Computed values

WRu3 in P63/mmc, (10-10) surface, ending in 2 Ru over WRu
functional: DFT (r2SCAN)
vertical relaxation of surface ruthenium (negative towards the centre of the slab): -0.10 Å

Cu$_{4}$Ge$_{4}$Y$_{3}$ in Immm, #71, Ga in dilute solid solution
functional: DFT (r2SCAN)
remark: it replaces Ge
ΔH$_{soln}$ (at solute saturation): 0.10 eV
solute-induced volume change: 0.7 Å³ per solute atom

CrN in P$\bar{6}$m2, #187, (10$\bar{1}$0) facet, outermost layer Cr, subsurface N
functional: DFT (r2SCAN)
work function: 4.24 eV

inverse Heusler Fe$_{2}$NiSi, (100) facet, outermost layer FeSi, subsurface FeNi
functional: DFT (r2SCAN)
work function: 4.00 eV

La$_{2}$NiPt$_{0.25}$Mn$_{0.75}$O$_{6}$ in P2$_{1}$/c, #14, disordered solid solution
functional: hybrid DFT (HSE06)
calculated energy band gap: 2.80 eV

MoPt$_{2}$ in Immm, #71, (001) facet, outermost layer Pt, subsurface Mo
functional: DFT (r2SCAN)
work function: 5.47 eV

AsBaFMn in P4/nmm, #129, (100) facet, outermost layer AsBaFMn, subsurface AsBaFMn, from the bulk band edges
functional: DFT (r2SCAN)
electron affinity (EA): 2.14 eV

FeGa4Al in I4/mcm, (101) surface, ending in half a plane of Ga2Al over Ga, Fe, Ga, Ga2Al and Ga
functional: DFT (r2SCAN)
atom-projected moment m of the Fe atoms closest to the surface: 2.28 μ_B

CaO$_{6}$Y$_{2}$Zr in R3, #146, zirconium vacancy
functional: r2SCAN with HSE06 band edges
ε(4+/3+) − E$_{v}$: 0.41 eV
E$_{c}$ − ε(4+/3+): 5.82 eV
ε(3+/2+) − E$_{v}$: 1.19 eV
E$_{c}$ − ε(3+/2+): 5.04 eV
acceptor ionization energy (0/1-): 1.56 eV
E$_{c}$ − ε(0/1-): 4.67 eV

ClNbO$_{8}$Pb$_{2}$Se$_{2}$ in P2$_{1}$, #4, niobium-on-lead antisite defect, site 2a at 0.31 0.45 0.52
functional: r2SCAN with HSE06 band edges
remark: further charges may be stable
number of unpaired spins in charge state +3: 0.00
number of unpaired spins in charge state +2: 1
number of unpaired spins in charge state +1: 2

Ca2Ir2InSn3 in Cm, (010) surface, ending in Ca2Ir2InSn3 over Ca2Ir2InSn3
functional: DFT (r2SCAN)
scalar surface stress ½ Tr f (positive if tensile): 1.5 N/m

CaO$_{6}$Pt$_{3}$ in Cmmm, #65, substitutional nitrogen on the oxygen site, site 8p at 0.21 0.37 0
functional: r2SCAN with HSE06 band edges
ZPL for capture of a valence-band hole (initial charge state -1): 0.60 eV
reorganization energy for hole capture by the q = -1 defect: 0.38 eV
avg. phonon energy (h⁺ capture at q = -1): 59 meV
lower limit on the Huang–Rhys factor for hole capture by a center of charge -1: 6.5
classical hole capture barrier (q = -1): 0.03 eV

MgS$_{2}$Zn in P3m1, #156, (11$\bar{2}$0) facet, outermost layer MgS2Zn, subsurface MgS2Zn
functional: DFT (r2SCAN)
scalar surface stress ½ Tr f (positive if tensile): 0.2 N/m

double perovskite Ca$_{3}$O$_{6}$Te, neutral calcium vacancy, site 2a at 0 0 0, Ca-rich
functional: DFT (r2SCAN)
ΔE$_{f}$: 9.94 eV

sulvanite Cu3VS4 in P-43m, Fe on Cu's site
functional: r2SCAN with HSE06 band edges
number of unpaired spins in charge state +1: 4
number of unpaired spins in charge state 0: 3
number of unpaired spins in charge state -1: 2

Na$_{3}$O$_{3}$Sb in I$\bar{4}$3m, #217, (100) facet, outermost layer Na, subsurface 2 Na
functional: DFT (r2SCAN)
calculated surface band gap: 3.19 eV

Ba$_{2}$N$_{2}$Rh in I4/mmm, #139, (001) facet, outermost layer BaN, subsurface Rh
functional: DFT (r2SCAN)
vertical relaxation of surface nitrogen (negative towards the centre of the slab): -0.01 Å
vertical relaxation of surface barium (negative towards the centre of the slab): 0.07 Å

CuPO3F in P-1, (011) surface, ending in F over O, from the bulk band edges
functional: DFT (r2SCAN)
E$_{vac}$ − E$_{VBM}$: 7.55 eV

bixbyite In$_{2}$O$_{3}$, tungsten–hydrogen defect pair (W$_{In}$–H$_{i}$)
functional: hybrid DFT (HSE06)
pairing energy (W$_{In}$ (q = +3) + H$_{i}$ (q = +1) → (W$_{In}$–H$_{i}$) (q = +4), positive = bound): -0.89 eV
pairing energy (W$_{In}$ (q = +3) + H$_{i}$ (q = +1) + e⁻ → (W$_{In}$–H$_{i}$) (q = +3), positive = bound): -0.36 eV

BeTe$_{4}$Zn$_{3}$ in I$\bar{4}$2m, #121, self-localized electron
functional: r2SCAN+rVV10
remark: no self-trapped carrier was found
stabilisation energy of the self-trapped state: 0.00 eV

AuBaSbTe$_{3}$ in P2$_{1}$/m, #11, (10$\bar{1}$) facet, outermost layer Ba, subsurface Te, from the bulk band edges
functional: r2SCAN+rVV10
E$_{vac}$ − E$_{VBM}$: 2.99 eV

CrLa$_{2}$O$_{6}$ in C2/c, #15, neutral lanthanum vacancy, La-rich
functional: DFT (r2SCAN)
ΔE$_{f}$: 12.70 eV

C$_{5}$Nb$_{4}$Ta in Immm, #71, (001) facet, outermost layer half a layer of TaC, subsurface NbC
functional: DFT (r2SCAN)
E$_{surf}$: 2.47 J/m^2

cubic AsB, arsenic–boron divacancy (V$_{As}$–V$_{B}$)
functional: DFT (r2SCAN)
remark: v_As–v_B can rearrange into a lower defect; v_As(-1) can rearrange into a lower defect
pairing energy (V$_{As}$ (q = -1) + V$_{B}$ (q = -2) → (V$_{As}$–V$_{B}$) (q = -3), positive = bound): 1.65 eV

NaO$_{4}$PZn in P2$_{1}$/c, #14, oxygen vacancy, site 4e at 0.31 0.64 0.09
functional: r2SCAN with HSE06 band edges
remark: further charges may be stable
ε(2+/0) − E$_{v}$: 2.40 eV
E$_{c}$ − ε(2+/0): 3.47 eV

monoclinic Ga$_{2}$O$_{3}$, silicon–vacancy defect pair (Si$_{Ga}$–V$_{O}$)
functional: hybrid DFT (HSE06)
spin magnetic moment in the +1 charge state: 0 μ_B

Cd$_{2}$Te$_{3}$Zn in Cc, #9, (010) facet, outermost layer CdZnTe$_{2}$, subsurface Te
functional: r2SCAN+rVV10
E$_{surf}$: 0.39 J/m^2

CaCuP in P6$_{3}$/mmc, #194, calcium vacancy, in the growth that favours it most
functional: r2SCAN with HSE06 band edges
defect formation energy at the valence band maximum (q = 0): 0.54 eV
defect formation energy at the valence band maximum (q = -1): 0.55 eV
defect formation energy at the valence band maximum (q = -2): 0.59 eV

Zn2SnSiP4 in I-4, Si on Sn's site, in the growth that favours it most
functional: r2SCAN with HSE06 band edges
defect formation energy at the valence band maximum (q = 0): 0.14 eV

perovskite CaS$_{3}$Zr, substitutional fluorine on the sulfur site, site 4c at 0.46 0.25 0.63
functional: hybrid DFT (HSE06)
ε(1+/0) − E$_{v}$: 2.03 eV
donor ionization energy (1+/0): 0.00 eV

MgMoO$_{6}$Te in P2$_{1}$2$_{1}$2, #18, oxygen vacancy, site 4c at 0.15 0.28 0.57
functional: r2SCAN+rVV10 with HSE06 band edges
remark: further charges may be stable
ε(2+/1+) − E$_{v}$: 2.73 eV
E$_{c}$ − ε(2+/1+): 1.46 eV
ε(1+/2-) − E$_{v}$: 3.34 eV
E$_{c}$ − ε(1+/2-): 0.85 eV

As$_{2}$BaSn$_{2}$ in R$\bar{3}$m, #166
functional: r2SCAN+rVV10
mean atomic volume: 29.2 A^3/atom